Simulation summary

Crystal	Space group	System	Theory	Remark	Result
OsAl	Pm-3m	free-standing 0.59 nm diameter [100] nanowire, 6 atoms per repeat, as Al3Os3	DFT-r2SCAN	magnetic here, unlike the bulk, perhaps spuriously; its moments gain little, and may vanish with more k-points	maximum atomic magnetic moment 0.80 μ_B; lowest signed atom-resolved magnetic moment (positive along the largest moment) -0.01 μ_B; sum of local magnetic moments per 6-atom cell 1.85 μ_B
Al3Zr	I4/mmm	unsupported (101) film with a thickness of 0.44 nm, made, D023, 9 atomic planes, Al on top and bottom, termination cut 0.49 Å over the next Al layer	RPBE on rescaled r²SCAN geometries	the relaxation wasn't fully converged; functionals differ widely on its moments	maximum atomic magnetic moment 0.00 μ_B
Co	P63/mmc	unsupported (0001) film with a thickness of 3.96 nm, made, number of atomic layers N = 20	r²SCAN on rescaled PBEsol geometries	-	maximum atomic magnetic moment 1.88 μ_B; lowest signed atom-resolved magnetic moment (positive along the largest moment) 1.79 μ_B; sum of local magnetic moments per 20-atom cell 36.20 μ_B
Mo3Al	Pm-3n	freestanding [111]-oriented nanowire, 0.42 nm in diameter,, 8 atoms per unit cell, composition Al2Mo6	DFT-r2SCAN	partly reconstructed from the ideal cut; magnetic here, unlike the bulk, perhaps spuriously; another spin state competes	maximum atomic magnetic moment 0.57 μ_B; lowest signed atom-resolved magnetic moment (positive along the largest moment) -0.35 μ_B; sum of local magnetic moments per 8-atom cell 1.38 μ_B
Cu	Fm-3m	unsupported (111) film with a thickness of 3.1 nm, made, 15-atomic-layer slab, ordered O adsorption on the top side at a coverage of 9 × 10¹⁴ atoms/cm²	PBEsol on rescaled r²SCAN geometries	functionals differ widely on its moments	maximum atomic magnetic moment 0.00 μ_B
Os2Al3	I4/mmm	free-standing 0.44 nm diameter [110] nanowire, 5 atoms per repeat, as Al3Os2	RPBE on rescaled r²SCAN geometries	partly reconstructed from the ideal cut	maximum atomic magnetic moment 0.16 μ_B; lowest signed atom-resolved magnetic moment (positive along the largest moment) 0.03 μ_B; sum of local magnetic moments per 5-atom cell 0.32 μ_B
Ni3Si	Pm-3m	cleavage along the (100) plane, L12, cleavage-plane spacing 1.73 Å, Ni+Si-terminated on one side and Ni-terminated on the other	DFT-r2SCAN	r2SCAN probably overstates the clean faces' magnetism	largest magnetic moment on any atom after rigid separation by 3.6 Å 0.49 μ_B; largest magnetic moment on any atom after complete rigid separation 0.49 μ_B